DFT results

At the LAK level, InCoF4 (space group P-43m) shows a formation energy of -2.3 eV/atom.
According to SCAN, TaNbC2 (space group R-3m) (remark: doubtful: it includes the strain energy of another functional's geometry) has a formation energy of -0.7 eV/atom.